{"formula": "GaAl6As6Sb", "sg": "R3m, no. 160", "case": "neutral antisite Ga on the As sublattice (Ga_As) (site 6 of 6), 42 atoms/cell", "xc": "DFT (PBEsol)", "remark": "doubtful: the moment doesn't fit the electron count, so bands are partly filled on this k-mesh", "cell spin magnetic moment [μ_B]": 1.111, "largest atomic spin magnetic moment [μ_B]": 0.166}
{"formula": "ordered K0.5Na0.5MgP", "sg": "P4mm, no. 99", "case": "neutral missing P atom (v_P) (site 1 of 2), 24 atoms/cell", "xc": "DFT (LDA)", "remark": "doubtful: the moment doesn't fit the electron count, so bands are partly filled on this k-mesh", "cell spin magnetic moment [μ_B]": 0.685, "largest atomic spin magnetic moment [μ_B]": 0.025}
{"formula": "ScZrZn2(110) surface", "sg": "P4/mmm, no. 123", "case": "thickness t = 6.9 Å", "xc": "DFT (PBEsol)", "work function Φ [eV]": 3.9}
{"formula": "Nb2ZnAl3", "sg": "P63/mmc", "case": "(10-10) surface, 8.9 Å film", "xc": "hybrid DFT (HSE06)", "calculated bandgap [eV]": 0.0}
{"formula": "ordered PbSe0.375Te0.625", "sg": "P2/m, no. 10", "case": "neutral missing Te atom (v_Te) (site 1 of 3), 32-site supercell, all Δμ = 0 relative to the elemental phases", "xc": "DFT (r2SCAN)", "remark": "doubtful", "E_f [eV]": 2.4}
{"formula": "TaWSe4", "sg": "Pmma, no. 51", "xc": "r²SCAN+rVV10", "N(E) within ~0.4 eV of EF [states/eV per atom]": 0.427}
{"formula": "MgAgSn", "sg": "F-43m", "case": "(110) surface, 13.7 Å film", "xc": "r²SCAN+SOC", "N(E) within ~0.2 eV of EF [states/eV per atom]": 0.475}
{"formula": "Sc3Zr3FeBi2", "sg": "P-62m", "xc": "r²SCAN+rVV10", "remark": "doubtful: the cells may differ in a second way, such as a distortion that only some of them made, so their differences needn't come from the stated change", "N(E) within ~0.4 eV of EF [states/eV per atom]": 1.099}